First-principles data

Compound; Symmetry; System; Theory; Result
tetragonal Ag1 Al1 Mg2 S4; I-42m; -; r²SCAN; formation energy -1.29 eV per atom
monoclinic Hf1 S6 Zr1; Pm; -; r2SCAN+rVV10; "calculated density 4.64 g/cm³; signed distance to the hull of all other phases (positive above) 0 meV per atom; cohesive energy 5.31 eV per atom"
SrBiFeTiO6; R3; -; r2SCAN+U; net magnetic moment μ 0.00 μB per atom
tetragonal Be1 Cd1 S2; I-42d; -; HSE; "computed Eg (direct) 3.53 eV; computed Eg (with SOC) 3.52 eV"
monoclinic Al1 Ga3 N4; Cm; -; HSE06 with spin-orbit coupling where it matters, over all directions; electron effective mass 0.24 mₑ
tetragonal Ga1 Pt1 Zr4 (211); I422; -; r²SCAN; H2O adsorption energy ΔE_ads in the molecular state from r2SCAN -1.06 eV
LiPtIn4; I4/mcm; -; r2SCAN+rVV10; B0 71 GPa
monoclinic Ge4 Ni3 Ru1 (10-1); Pm; spin polarization neglected; r²SCAN; surface formation energy 1.53 J/m2
monoclinic As3 Ni2 Zr2 (10-1); C2/m; -; RPBE; non-dissociative N2 adsorption energy with the RPBE functional -0.20 eV
orthorhombic KNb3O8 (potassium triniobate); Cmcm; -; r²SCAN; "separation between the STH level and the top of the valence band 1.69 eV; energy gain upon hole self-trapping 0.64 eV; STH level depth on oxygen 1.69 eV"
orthorhombic Ca3 Mg1 O4; Cmmm; fluorine interstitial; r2SCAN, against HSE06's band edges; "donor transition level below the conduction band minimum 3.42 eV; acceptor transition level relative to the valence band maximum 2.19 eV; deepest defect energy level (above the VBM or below the CBM, whichever is closer) 2.19 eV"
hexagonal Au1 Ge1 Pr1; P6_3mc; -; r²SCAN; formation energy -0.93 eV per atom